According to revPBE, GeO8Ti2V (Cmm2, no. 35) has a maximum local spin moment of 0.884 Bohr magnetons.